Ga5ZnTi2 (Cmmm)
functional: PBEsol
Debye temperature from elastic constants: 445.4 K

CuScSTe (C2/m)
functional: SevenNet-l3i5+D3(BJ) (machine-learned potential)
Debye temperature from elastic constants: 257.4 K

MgPt2Si2 (C2/m)
functional: PBEsol
Debye temperature from elastic constants: 322.4 K

Ir2ZrSc (P4/mmm)
functional: HSE06
Debye temperature from elastic constants: 326.6 K

VPd2Zn (P4/mmm)
functional: HSE06
Debye temperature from elastic constants: 397.6 K

HfW2TiO8 (Cmmm)
functional: PBEsol
Debye temperature from elastic constants: 516.7 K

MgHfIrZn (F-43m)
functional: PBEsol
Debye temperature from elastic constants: 276.2 K

Ba2GaO3Br (P4/nmm)
functional: PBEsol
Debye temperature from elastic constants: 273.1 K

CsIF (I4/mmm)
functional: PBEsol
Debye temperature from elastic constants: 125.8 K

Co3Pt6Ni2Pd (P-1)
functional: EAM (force field)
Debye temperature from elastic constants: 283.5 K

SnInPdBa (R3m)
functional: PBEsol
Debye temperature from elastic constants: 192.1 K

VZnN2 (R-3m)
functional: PBEsol
Debye temperature from elastic constants: 575.4 K

wurtzite GaN (P63mc)
functional: PET-OMAD-S (machine-learned potential)
Debye temperature from elastic constants: 602.8 K
observed: Debye temperature = 600 K (298 K)

WSe3 (Pbcm)
functional: PBEsol
Debye temperature from elastic constants: 96.95 K

HgNiBa2 (R3m)
functional: PBEsol
Debye temperature from elastic constants: 83.51 K

Pt5Mo (Cmmm)
functional: PBEsol
Debye temperature from elastic constants: 312.8 K

ScSbSe3 (P2_1/m)
functional: PET-OMat-S (machine-learned potential)
Debye temperature from elastic constants: 181.3 K

Cd3PbSe2Te2 (Cm)
functional: r2SCAN
Debye temperature from elastic constants: 122.4 K

Ag4CaP2 (Cmmm)
functional: PBEsol
Debye temperature from elastic constants: 272.2 K

CaGa3 (Pm-3m)
functional: PBEsol
Debye temperature from elastic constants: 325.3 K

Al2IrNb (P4/mmm)
functional: PBEsol
Debye temperature from elastic constants: 432.6 K

MgCa2S3 (P-3m1)
functional: PBEsol
Debye temperature from elastic constants: 478.1 K

ZnNaSb (P6_3/mmc)
functional: PBEsol
Debye temperature from elastic constants: 234.3 K

ordered Cs0.5K0.5H (R3m)
functional: PBEsol
Debye temperature from elastic constants: 189.6 K